unpassivated a-HfO₂ slab without adsorbates, reaction [C4H9S]* + Ru(tmm)(CO)3 → [C4H9S]Ru(tmm)(CO)2* + CO (Ru(tmm)(CO)3 = tricarbonyl(trimethylenemethane)ruthenium) at a full inhibitor layer of butanethiol (bound by BuSH → C4H9S* + H*; 0.8 per nm²), 1.19 nm² supercell by rev-vdW-DF2//r2SCAN+rVV10 (remark: not checked against measurements; an unconfirmed saddle; one patch of a glass that a learned potential made) → TS energy relative to separated reactants 0.76 eV, activation energy Ea referenced to the adsorbed state 1.68 eV
a-Si₂N₂O surface with 1.7 NH₂ nm⁻², 3.4 OH nm⁻² and 3.4 NH nm⁻², reaction N-H* + Ru(EtCp)2 → N-Ru(EtCp)* + EtCpH (Ru(EtCp)2 = bis(ethylcyclopentadienyl)ruthenium) at a full inhibitor layer of (dimethylamino)trimethylsilane (bound by SiMe3(NMe2) + H* → SiC3H9* + C2H7N; 2.5 per nm²), 1.18 nm² supercell by optB88-vdW//r2SCAN+rVV10 (remark: not checked against measurements; a higher saddle may lie on the way; from a constrained structure, not a true saddle; its edge-sharing tetrahedra may be unusually reactive; one patch of a glass that a learned potential made; the slab has a lower form) → TS energy relative to separated reactants 2.64 eV, activation energy Ea referenced to the adsorbed state 3.52 eV, ΔETS = ETS(with inhibitor) − ETS(without inhibitor), best site on each surface 1.67 eV
amorphous SiO2 with 4.1 OH per nm², reaction O-H* + Mo(MeCp)(CO)2(NO) → O-Mo(CO)2(NO)* + MeCpH (Mo(MeCp)(CO)2(NO) = dicarbonyl(methylcyclopentadienyl)(nitrosyl)molybdenum) at a full inhibitor layer of (dimethylamino)trimethylsilane (bound by SiMe3(NMe2) + H* → SiC3H9* + C2H7N; 2.8 per nm²), 1.45 nm² cell by rev-vdW-DF2//r2SCAN+rVV10 (remark: not checked against measurements; a higher saddle may lie on the way; a structure isn't fully relaxed; from a constrained structure, not a true saddle; one patch of a glass that a learned potential made; the slab has a lower form) → TS energy relative to separated reactants 3.23 eV, activation energy Ea referenced to the adsorbed state 3.73 eV, ΔETS = ETS(with inhibitor) − ETS(without inhibitor), best site on each surface 2.45 eV
bare Ru(0001), reaction HfCp(NMe2)3 → C11H22HfN3* + H* (by C-H scission; HfCp(NMe2)3 = (cyclopentadienyl)tris(dimethylamido)hafnium) at a full inhibitor layer of 1-octanethiol (bound by OctSH → C8H17S* + ½ H2; 5.7 per nm²), 1.57 nm² cell by optB88-vdW//r2SCAN+rVV10 (remark: not checked against measurements; from a constrained structure, not a true saddle; the inhibitors move aside, over an unknown barrier) → TS energy relative to separated reactants 7.51 eV, activation energy Ea referenced to the adsorbed state 8.23 eV, ΔETS = ETS(with inhibitor) − ETS(without inhibitor), best site on each surface 9.69 eV
Cu (111), bare, reaction Mn(iPr-amd)2 → Mn(iPr-amd)* + iPr-amd* (Mn(iPr-amd)2 = bis(N,N'-diisopropylacetamidinato)manganese), 1.48 nm² supercell by RPBE//r2SCAN+rVV10 (remark: r2SCAN+rVV10 missed its lab check on barriers; from a constrained structure, not a true saddle) → TS energy relative to separated reactants 1.72 eV
clean TiN(100) surface, reaction [C5H7O2]* + Mo(C6H6)2 → [C5H7O2]Mo(C6H6)* + C6H6 at a full inhibitor layer of acetylacetone (enol) (bound by Hacac → C5H7O2* + ½ H2; 3.4 per nm²), less one molecule per cell,, 1.78 nm² supercell by rev-vdW-DF2//r2SCAN+rVV10 (remark: not checked against measurements; a structure isn't fully relaxed; the top may be a constrained point on the way into the layer) → TS energy relative to separated reactants 0.97 eV
W (110), bare, reaction Hf(NMe2)4 → Hf(NMe2)3* + NMe2* (Hf(NMe2)4 = tetrakis(dimethylamido)hafnium) at a full inhibitor layer of tris(dimethylamino)(methyl)silane (bound by SiMe(NMe2)3 → SiC5H15N2* + C2H6N*; 1.3 per nm²), 1.48 nm² supercell by rev-vdW-DF2//r2SCAN+rVV10 (remark: not checked against measurements; the inhibitors move aside, over an unknown barrier) → TS energy relative to separated reactants 2.12 eV, activation energy Ea referenced to the adsorbed state 2.92 eV, ΔETS = ETS(with inhibitor) − ETS(without inhibitor), best site on each surface 5.12 eV, ΔE_rxn (separated reactants → adsorbed products) 1.42 eV
amorphous Si₃N₄ surface with 4.3 NH₂ nm⁻² and 4.3 NH nm⁻², reaction N-[C6H12BO2]* + HfCl4 → N-HfCl3* + [C6H12BO2]Cl at a full inhibitor layer of pinacolborane (bound by HBpin + H* → BC6H12O2* + H2; 1.7 per nm²), 1.16 nm² supercell by rev-vdW-DF2//r2SCAN+rVV10 (remark: not checked against measurements; an unconfirmed saddle; its edge-sharing tetrahedra may be unusually reactive; one patch of a glass that a learned potential made; the slab has a lower form) → TS energy relative to separated reactants 0.36 eV, activation energy Ea referenced to the adsorbed state 1.67 eV